Calculated properties

Formula, Functional, Remark, Reaction energy (each species adsorbed separately) [eV]
surface step SiHOC(CH3)(CHC(CH3)(O))* → SiOC(CH3)(CHC(CH3)(O))* + H* on the Ru(10-15) surface, optB88-vdW//rev-vdW-DF2, not checked against measurements; a bond is so stretched that an adsorbate may be little more than its pieces, -0.70
SiH2(CH3)2* dissociation into SiH2CH3* and CH3* on Mo(110), r²SCAN+rVV10//rev-vdW-DF2, not checked against measurements, -0.61